Within DFT-PBEsol, ordered Sn₀.₂Si₀.₈C in No. 82 is found to have a B0 of 202 GPa. rutile TiO₂ was studied in DFT-r2SCAN, where its B0 equals 235 GPa. Experiment gives it a bulk modulus of 213.6 GPa (rutile, single crystal, 298 K, isothermal, ultrasonic). SrHg in No. 221 was studied in PBE+D3, where its B0 equals 30 GPa. cassiterite (SnO₂) was studied in DFT-r2SCAN, where its B0 equals 207 GPa. As measured, SnO2 (P42/mnm) has a bulk modulus of 212.31 GPa (rutile, 298 K, adiabatic, Hill average from single-crystal constants, ultrasonic pulse). Within DFT-r2SCAN, CsCl-type LaHg is found to have a B0 of 55 GPa. Within DFT-PBE, LaAg₃Si₂ in No. 191 is found to have a B0 of 86 GPa. Within PET-OMat-S (machine-learned potential), Zn₂CdHgTe₄ in No. 8 is found to have a B0 of 38 GPa. Within PET-OMat-S (machine-learned potential), TaNbCN in No. 186 is found to have a B0 of 290 GPa.